Computed values

At the r2SCAN meta-GGA level, In₂Al₂As₃Bi in #160 shows a lowest q = 0 optical phonon frequency ν_opt (minus sign if imaginary) of 21.80 cm^-1. At the Tersoff (force field) level, ordered Ge₀.₁₂₅Si₀.₈₇₅ in #121 ((001) plane strained biaxially by +2%) shows a volume per atom of 20.7 A^3/atom. According to r²SCAN+D3(BJ), Hf2N2Se in P63/mmc (remark: without LO-TO splitting) has an ω_max(Γ) of 649 cm^-1. According to HSE06 hybrid DFT, ordered AlGaS₂.₅Se₀.₅ in #5 has a calculated energy gap of 2.06 eV. At the DFT (PBEsol) level, ZnIn2O2Se2 in C2 (remark: without LO-TO splitting) shows an ω_max(Γ) of 494 cm^-1. At the DD-RSH-CAM level, KCaAs in #129 (same cell size and shape as KCaP) shows a calculated energy gap of 2.61 eV. At the DFT (PBEsol) level, Pb₄SbSe₂Br in #139 shows a formation enthalpy of -0.40 eV per atom. According to MS0, KCd₂InSe₄ in #121 ((001) plane strained biaxially by +3%) (remark: doubtful: it relaxed to a cell whose proportions differ from the given one's by over 8%) has a volume per atom of 31.3 A^3/atom. At the PBEsol+DMFT level, Mg3Cu3S4Te2 in P3m1 shows a calculated energy gap of 0.00 eV. According to HSE06 hybrid DFT, Mn2Sn in I4/mmm (remark: doubtful: it relaxed to a cell whose proportions differ from the given one's by over 8%) has an average DOS within approximately ±0.2 eV of the Fermi level of 0.343 states/eV per atom, a spin polarization around the Fermi energy of -34.05 %, a Hill shear modulus of 31.20 GPa, an E_Hill of 81.25 GPa, an elastic stiffness c11 of 91.29 GPa and an elastic stiffness c12 of 53.55 GPa. At the DFT-LDA level, CaSnF₆ in #149 (external pressure of 16 GPa) shows a volume per atom of 11.4 A^3/atom. At the DFT (PBEsol) level, ordered TaAs₀.₄P₀.₆ in #187 shows an incompressibility of 204 GPa. At the r2SCAN meta-GGA level, TiIr in #65 ((001) plane strained biaxially by -1.5%) shows an average DOS within approximately ±0.2 eV of the Fermi level of 0.660 states/eV per atom, a mean magnitude of the group velocity on the Fermi surface of 3.820 10⁵ m/s, an elastic strain energy of 10.53 meV/atom and a mean in-plane normal stress in the tension-positive convention of -7.546 GPa. According to DFT (PBEsol), GaAl3N2P2 in P3m1 (+1.5% biaxial strain in the (0001) plane) has an elastic strain energy of 4.307 meV/atom and a mean in-plane normal stress in the tension-positive convention of 2.917 GPa. According to MS2, silver thioaluminate (AgAlS₂) in #160 (remark: doubtful: it includes the strain energy of another functional's geometry) has a relative energy E_rel (reference: I4̄2d structure) of 59.49 meV/atom. At the GAM level, CdHg2ZnTeS3 in Amm2 shows a lowest q = 0 optical phonon frequency ν_opt (minus sign if imaginary) of 21.02 cm^-1. According to rVV10, Sc₃SbSe₂Te₄ in #160 has a lowest q = 0 optical phonon frequency ν_opt (minus sign if imaginary) of 16.76 cm^-1. According to DFT (PBEsol), InGa3AlN5 in R3m has a lowest q = 0 optical phonon frequency ν_opt (minus sign if imaginary) of 69.60 cm^-1. According to GFN1-xTB (tight binding), ordered In₀.₂₅Al₀.₇₅P in #115 (external pressure of 0.5 GPa) has a volume per atom of 22.6 A^3/atom. At the HSE06 hybrid DFT level, Cd₂HgZn₃Se₆ in #156 (same cell size and shape as Cd₂HgZn₃S₆) shows a calculated energy gap of 1.57 eV. At the HSE12 level, W2GaC in P63/mmc shows a calculated energy gap of 0.00 eV. At the PBEsol+DMFT level, MgY₂Rh₂ in #71 (external pressure of 6 GPa) shows a maximum long-time d-shell magnetic moment in the paramagnetic phase of 0.009 Bohr magnetons, a highest instantaneous on-site magnetic moment of the d electrons of 1.120 Bohr magnetons and a quasi-particle mass in units of the bare band mass of 1.029. At the r2SCAN meta-GGA level, TaMo₂Pt in #40 (remark: doubtful) shows an enthalpy of mixing ΔH_mix from the Pm3̄n end members Mo₃Pt and Ta₃Pt of -38.25 meV/atom. At the r²SCAN+D3(BJ) level, Zr2SSeTe2 in P3m1 (+0.8% uniaxial strain along [11-20]) shows a volume per atom of 27.4 A^3/atom. At the mTASK level, ordered Sn₀.₅Ge₀.₅S₀.₅Te₀.₅ in #160 shows an electron effective mass m* of 0.13 m_e. At the DFT (PBEsol) level, WC-type niobium(III) nitride (under +2.4% shear between [112̄0] and [0001]) shows an average DOS within approximately ±0.2 eV of the Fermi level of 0.127 states/eV per atom, an elastic strain energy of 4.477 meV/atom and a σ_shear of 5.602 GPa. At the DFT (PBEsol) level, Mg4ZnAl in I422 shows a ρ × λ parallel to the c axis of 9.965 10⁻¹⁶ Ω m². At the r²SCAN+SOC level, Pt₂PdB in #74 shows an average DOS within approximately ±0.4 eV of the Fermi level of 0.502 states/eV per atom. According to HSE06 hybrid DFT, BaScPdCd in #160 has an elastic stiffness c13 of 19.56 GPa, an elastic stiffness c33 of 37.39 GPa, an elastic stiffness c44 of 10.43 GPa, a Poisson's ratio νH in the Hill approximation of 0.335, a polycrystalline longitudinal elastic wave velocity vl of 3.045 km s⁻¹ and a vt (polycrystal) of 1.517 km s⁻¹. At the r2SCAN meta-GGA level, Cs₂AgRhCl₆ in #164 (remark: without LO-TO splitting) shows an ω_max(Γ) of 298 cm^-1. According to PET-OMat-S (machine-learned potential), LaMgGa₂Al in #119 (remark: without LO-TO splitting) has an ω_max(Γ) of 271 cm^-1. At the DFT (PBEsol) level, Y₂SH₄ in #166 (remark: doubtful) shows an ε(0) of 16.9.